According to r2SCAN meta-GGA, interstitial H at the C core of the basal 30° Shockley partial in CSi (P63mc, #186) (4H polytype, Burgers vector 1/3⟨1-100⟩, line along ⟨11-20⟩, glide plane (0001), core structure: glide set, with its core atoms paired along the line, one defect per 12.3 Å of line) has a shortest interatomic distance to H at the core in charge state 0 of 1.1 Å, a net atomic charge of H at the dislocation core from Löwdin population analysis, charge state 0 of 0.17 e, a distance from the dislocation core center to the most stable site, q = 0 of 0.5 Å and a ΔV/V (Voronoi) of its most favorable site in the clean core (q = 0) of 3.3 %.